DFT results

We ran MACE-MPA-0 (machine-learned potential) on Ba4Pb3O10 in I4/mmm (remark: without LO-TO splitting) and found that its ω$_{max}$(Γ) is 539 cm-1.
When YZnGa intermetallic in P6$_3$mc, no. 186 (under 8 GPa pressure) is calculated with r2SCAN, the density of states within about 0.2 eV of the Fermi energy is 0.126 states/eV per atom.
We ran PBEsol on sodium zinc fluoride (Na$_3$ZnF$_6$) in R3, no. 146 (remark: doubtful: the average over energy may be far from the value at the Fermi level itself, and can even change the other way) and found that its density of states within about 0.2 eV of the Fermi energy is 1.020 states/eV per atom.
We ran SevenNet-l3i5 (machine-learned potential) on CoPt$_2$Ni intermetallic in P2/m, no. 10 (+2.4% equibiaxial strain in (001), other strain components zero) (remark: without LO-TO splitting) and found that its ω$_{max}$(Γ) is 235 cm-1.
When CdPb$_2$Se$_2$Te in P$\bar{3}$m1, no. 164 is calculated with PBEsol, the harmonic average of the effective mass of holes over crystal directions is 0.605 m_0, the polycrystalline shear modulus in the Voigt-Reuss-Hill approximation is 21.54 GPa, the modulus of elasticity (Hill average) is 57.19 GPa, the elastic tensor component C$_{11}$ is 80.06 GPa and the elastic tensor component C$_{12}$ is 42.33 GPa.
We ran HSE06 on YCoAl5 in P4/mmm (+1% uniaxial strain along [100]) and found that its V/N is 17.1 Å³ per atom.
We ran HISS on Hf$_4$Al intermetallic in I4/m, no. 87 and found that its bulk modulus K is 109 GPa.
When WCu4Al3 in I4/mmm is calculated with SevenNet-l3i5 (machine-learned potential), the elastic tensor component C$_{44}$ is 75.99 GPa, the Poisson's ratio ν$_H$ in the Hill approximation is 0.361, the longitudinal sound speed in the polycrystalline material is 5.178 km s⁻¹, the S-wave velocity of the polycrystalline material is 2.413 km s⁻¹ and the Θ$_D$ (elastic) is 340.9 K.
We ran LDA+SOC on WB2 in R-3m and found that its density of states within about 0.2 eV of the Fermi energy is 0.302 states/eV per atom.
When unstrained Co2FeGa (Fm-3m) is measured, the saturation moment per atom is 1.29 μB (at 4.2 or 5 K). We ran HSE06 on Heusler Co$_2$FeGa (+0.75% [111] uniaxial strain) and found that its magnetization M is 1.56 Bohr magnetons per atom.
When cesium sodium indium iodide (Cs$_2$NaInI$_4$) in P2/m, no. 10 (under biaxial strain of +1% in the (001) plane) is calculated with HSE06, the calculated VBM–CBM gap is 3.42 eV.
When Pt2Si in I4/mmm (+5.4% shear strain between [110] and [001]) is calculated with HSE06 (remark: without LO-TO splitting), the ω$_{max}$(Γ) is 363 cm-1.
We ran PBEsol on SrAu2AgAl2 in P-3m1 and found that its bulk modulus K is 75 GPa.
When Al$_2$SSe$_2$ in Imm2, no. 44 is calculated with r2SCAN, the harmonic average of the effective mass of holes over crystal directions is 1.258 m_0, the polycrystalline shear modulus in the Voigt-Reuss-Hill approximation is 22.19 GPa, the modulus of elasticity (Hill average) is 54.28 GPa, the Poisson's ratio ν$_H$ in the Hill approximation is 0.223 and the longitudinal sound speed in the polycrystalline material is 4.324 km s⁻¹.
When tantalum tungsten silicide (Ta$_3$WSi$_2$) in Fmm2, no. 42 is calculated with r2SCAN, the EPC constant λ is 0.600 and the electron mean free path λ (300 K) is 3.288 nm.
When half-Heusler LiZnAs in F-43m is calculated with LDA, the wavenumber of the lowest-lying optical phonon at the Brillouin zone centre (negative if imaginary) is 188.9 cm-1.